## monoclinic hafnium oxide [P2<sub>1</sub>/c], hafnium-site ruthenium, net spin 2 μB at charge 0 and 1 μB at charge -1
HSE06 hybrid DFT results
remark: the host also self-traps holes; such barriers missed their lab check, and real ones can be far lower
Marcus barrier for hole capture in charge state -1: 1.08 eV

## 4H-silicon carbide, silicon-site technetium, on the quasi-cubic site of Si, net spin 2 μB at charge +1 and 1 μB at charge 0
HSE06 hybrid DFT results
remark: such barriers missed their lab check, and real ones can be far lower
ΔE<sub>b</sub> for e⁻ capture (Marcus), initial charge state +1: 1.57 eV
height of the crossing point above the initial-state minimum in the configuration coordinate diagram, hole capture at q = 0: 1.78 eV
Marcus barrier for hole capture in charge state 0: 1.85 eV

## β-Si3N4 [P63/m], C on Si's site next to interstitial H, net spin 1 μB at charge 0 and 0 μB at charge -1, in a metastable form at charge 0
DD-r2SCAN results
remark: it has rearranged away from the named sites; one charge is never the lowest (negative U); such barriers missed their lab check, and real ones can be far lower
Marcus barrier for hole capture in charge state -1: 0.51 eV

## alpha-quartz SiO2 [P3221], Hg on Si's site, net spin 1 μB at charge -1 and 0 μB at charge -2, in a metastable form at charge -1
HSE06 hybrid DFT results
remark: such barriers missed their lab check, and real ones can be far lower
Marcus barrier for hole capture in charge state -2: 1.92 eV

## alpha-gallium nitride, gallium-site arsenic, net spin 1 μB at charge +1 and 0 μB at charge 0
r2SCAN meta-GGA results
remark: one charge is never the lowest (negative U); one vibration describes it poorly; from an extrapolated curve; such barriers missed their lab check, and real ones can be far lower
ΔE<sub>b</sub> for e⁻ capture (Marcus), initial charge state +1: 0.08 eV
height of the crossing point above the initial-state minimum in the configuration coordinate diagram, hole capture at q = 0: 0.18 eV
Marcus barrier for hole capture in charge state 0: 0.20 eV

## diamond cubic silicon, yttrium at an interstitial site, net spin 1 μB at charge +2 and 2 μB at charge +1
r2SCAN meta-GGA results
remark: the spin is unsure; such barriers missed their lab check, and real ones can be far lower
ΔE<sub>b</sub> for e⁻ capture (Marcus), initial charge state +2: 0.72 eV
Marcus barrier for hole capture in charge state +1: 0.33 eV

## α-alumina, rhodium at an interstitial site, net spin 0 μB at charge +3 and 1 μB at charge +2, in a metastable form at charge +2
HSE06 hybrid DFT results
remark: such barriers missed their lab check, and real ones can be far lower
ΔE<sub>b</sub> for e⁻ capture (Marcus), initial charge state +3: 1.26 eV
height of the crossing point above the initial-state minimum in the configuration coordinate diagram, hole capture at q = +2: 0.86 eV
Marcus barrier for hole capture in charge state +2: 0.68 eV

## zinc-blende Si<sub>0.5</sub>Ge<sub>0.5</sub> [F-43m], boron-vacancy pair (B<sub>Si</sub>–V<sub>Ge</sub>), an ordered alloy, net spin 0 μB at charge -1 and 1 μB at charge -2
DD-r2SCAN results
remark: the same atoms are lower as another defect; the spin is unsure; the pair isn't bound at some charges; other motions may carry the capture; the carrier changes its orbital on the way; such barriers missed their lab check, and real ones can be far lower
Marcus barrier for hole capture in charge state -2: 0.77 eV

## IGZO [P2/m], indium monovacancy, with its cations ordered, on the In site with 6 O neighbours at a mean 2.19 Å, net spin 2 μB at charge -1 and 1 μB at charge -2
DD-r2SCAN results
remark: one charge is never the lowest (negative U); such barriers missed their lab check, and real ones can be far lower
ΔE<sub>b</sub> for e⁻ capture (Marcus), initial charge state -1: 0.15 eV
Marcus barrier for hole capture in charge state -2: 0.11 eV

## beta-gallium oxide [C2/m], gallium-site lithium, on the Ga site with 4 O neighbours at a mean 1.84 Å, net spin 3 μB at charge +1 and 2 μB at charge 0, in a metastable form at charge 0
HSE06 hybrid DFT results
remark: the spin is unsure; other motions may carry the capture; the carrier moves to other atoms on the way, and a lower barrier may exist; such barriers missed their lab check, and real ones can be far lower
ΔE<sub>b</sub> for e⁻ capture (Marcus), initial charge state +1: 0.92 eV

## cubic gallium arsenide, gallium-site vanadium, net spin 2 μB at charge 0 and 3 μB at charge -1
HSE06 hybrid DFT results
remark: such barriers missed their lab check, and real ones can be far lower
ΔE<sub>b</sub> for e⁻ capture (Marcus), initial charge state 0: 0.00 eV
height of the crossing point above the initial-state minimum in the configuration coordinate diagram, hole capture at q = -1: 1.41 eV
Marcus barrier for hole capture in charge state -1: 1.50 eV

## diamond-cubic germanium, substitutional cobalt dopant, net spin 1 μB at charge 0 and 2 μB at charge -1
HISS results
remark: may be a broken-symmetry spin state; depends on the cell's size; such barriers missed their lab check, and real ones can be far lower
Marcus barrier for hole capture in charge state -1: 0.09 eV